Simulation summary

Q: What does GGA-PBEsol give for ordered PtSn$_{0.5}$Ge$_{0.5}$O (No. 7) (superlattice, 2/2 stacking)?
A: The formation energy per atom is -0.76 eV/atom.

Task: estimate the HSE result for CrFeIr$_6$ (No. 123) (superlattice, 1/1 stacking).
Answer: theoretical bandgap 0.00 eV

Task: estimate the GGA-PBEsol result for VWC$_2$ (No. 44).
Answer: density of electronic states g(E) within roughly 0.4 eV on either side of the Fermi level 0.661 states/eV per atom

Task: estimate the PBEsol+D3 result for AgAu (No. 221) (superlattice, 1/1 stacking).
Answer: V/N 16.6 Å³ per atom

Q: What does LDA give for Ir2TeSeF2 (P3m1) (1 + 1 superlattice)?
A: The directional harmonic mean hole mass ⟨1/m$_h$*⟩⁻¹ is 0.821 m_0.

Q: What does HSE give for Au2InSn (P-6m2) (1 + 1 superlattice)?
A: The V/N is 22.5 Å³ per atom.

Task: estimate the BEEF-vdW result for ordered RbSr$_{0.5}$Ca$_{0.5}$P (No. 115).
Answer: directional harmonic mean hole mass ⟨1/m$_h$*⟩⁻¹ 1.165 m_0, shear modulus (VRH average) 9.86 GPa, Hill Young's modulus E$_H$ 25.59 GPa, elastic stiffness constant C$_{11}$ 41.97 GPa, elastic stiffness constant C$_{12}$ 6.02 GPa and elastic stiffness constant C$_{13}$ 14.52 GPa

Q: What does rev-vdW-DF2 give for vanadium diselenide (VSe$_2$) (No. 160)?
A: The V/N is 19.6 Å³ per atom.

Q: What does r²SCAN give for MnCoZn2 (P4/mmm)?
A: The V/N is 12.8 Å³ per atom.

Q: What does r²SCAN give for Ti$_2$Ta$_2$C$_3$ (No. 12)?
A: The density of electronic states g(E) within roughly 0.4 eV on either side of the Fermi level is 0.349 states/eV per atom.

Task: estimate the PET-MAD-S 1.6 (machine-learned potential) result for Cd$_2$ScN (No. 166).
Answer: bulk elastic modulus 83 GPa

Q: What does r²SCAN give for ordered Ba$_{0.25}$Sr$_{0.75}$InAs$_{0.5}$P$_{0.5}$ (No. 107) (superlattice, 1/1 stacking)?
A: The density of electronic states g(E) within roughly 0.4 eV on either side of the Fermi level is 0.267 states/eV per atom.

Task: estimate the r²SCAN result for ordered Sr$_{1.5}$Ca$_{0.5}$CuSb (No. 115).
Answer: formation energy per atom -0.62 eV/atom

Task: estimate the TASK result for PdCu$_4$Au$_2$ (No. 115).
Answer: density of electronic states g(E) within roughly 0.4 eV on either side of the Fermi level 0.266 states/eV per atom

Q: What does SOGGA give for ordered InAs$_{0.5}$P$_{0.5}$ (No. 123) (superlattice, 1/1 stacking)?
A: The bulk elastic modulus is 81 GPa.

Task: estimate the rev-vdW-DF2 result for MoPt$_3$ (No. 221) (remark: doubtful: it includes the strain energy of another functional's geometry).
Answer: formation energy per atom -0.12 eV/atom

Q: What does SevenNet-0 (machine-learned potential) give for Ti$_4$Ga$_2$GeC (No. 187) (superlattice, 2/2 stacking)?
A: The shear modulus (VRH average) is 42.87 GPa, the Hill Young's modulus E$_H$ is 115.7 GPa, the Poisson's ratio from the Hill-averaged bulk and shear moduli is 0.350, the longitudinal sound velocity v$_l$ (polycrystalline) is 5.718 km/s, the polycrystalline transverse sound velocity is 2.748 km/s and the Debye temperature derived from elastic moduli is 371.4 K.

Task: estimate the GGA-PBEsol result for CuAuNiSn$_2$ (No. 156).
Answer: formation energy per atom -0.13 eV/atom

Q: What does GGA-PBEsol give for PdPtNi$_2$Ge$_2$ (No. 99) (superlattice, 1/1 stacking)?
A: The formation energy per atom is -0.47 eV/atom.

Q: What does HISS give for CsTmO2 (R-3m)?
A: The theoretical bandgap is 0.00 eV.

Task: estimate the MS2 result for CuIrAl$_4$ (No. 59) (superlattice, 2/2 stacking).
Answer: density of electronic states g(E) within roughly 0.4 eV on either side of the Fermi level 0.400 states/eV per atom

Q: What does r²SCAN give for Bi$_2$VSbO$_8$ (No. 82) (superlattice, 1/1 stacking)?
A: The directional harmonic mean hole mass ⟨1/m$_h$*⟩⁻¹ is 1.262 m_0.

Q: What does AM05 give for ordered Ba$_{0.5}$Ca$_{0.5}$Au$_3$Ga (No. 99) (superlattice, 1/1 stacking)?
A: The density of electronic states g(E) within roughly 0.4 eV on either side of the Fermi level is 0.406 states/eV per atom.

Task: estimate the GGA-PBEsol result for SnPbSb$_2$O$_4$Cl$_2$ (No. 38).
Answer: V/N 18.0 Å³ per atom

Task: estimate the MACE-MPA-0 (machine-learned potential) result for TiCo$_2$Rh (No. 123).
Answer: elastic stiffness constant C$_{44}$ 130.2 GPa, maximum zone-centre vibrational frequency of the computational cell 241.0 1/cm, Poisson's ratio from the Hill-averaged bulk and shear moduli 0.300, longitudinal sound velocity v$_l$ (polycrystalline) 5.788 km/s, polycrystalline transverse sound velocity 3.095 km/s and Debye temperature derived from elastic moduli 441.5 K

Q: What does RPA@r2SCAN give for 2H delafossite copper aluminum oxide?
A: The formation energy per atom is -2.38 eV/atom.

Q: What does LDA give for a sheet of CdBr2?
A: The formation energy per atom is -1.09 eV/atom.

Task: estimate the PET-OMat-S (machine-learned potential) result for PdPtNi6 (P-6m2) (1 + 1 superlattice).
Answer: shear modulus (VRH average) 64.95 GPa, Hill Young's modulus E$_H$ 175.6 GPa, maximum zone-centre vibrational frequency of the computational cell 261.9 1/cm, Poisson's ratio from the Hill-averaged bulk and shear moduli 0.352, longitudinal sound velocity v$_l$ (polycrystalline) 5.031 km/s and polycrystalline transverse sound velocity 2.404 km/s

Q: What does r²SCAN give for RuNiPt$_4$ (No. 38)?
A: The density of electronic states g(E) within roughly 0.4 eV on either side of the Fermi level is 1.003 states/eV per atom, the electron spin polarization in an energy window around E$_F$ is -7.94 % and the maximum atom-resolved spin moment is 1.462 μB.

Q: What does HSE06+D3 give for a two-dimensional structure of CaMgSbI (parallel bilayer, I-on-Sb stacking)?
A: The lattice parameter a is 4.606 Å, the avg. NN distance r$_{NN}$ is 2.988 Å, the height difference Δz between the highest and lowest atoms is 25.47 Å and the center-to-center interlayer distance is 14.47 Å.

Q: What does r²SCAN give for NdPt2Si2 (I4/mmm) (remark: doubtful: the cell isn't fully relaxed)?
A: The formation energy per atom is -1.02 eV/atom.

Q: What does PET-OMat-S (machine-learned potential) give for Ti$_4$GaCuZn$_6$ (No. 10) (superlattice, 1/1 stacking)?
A: The bulk elastic modulus is 102 GPa.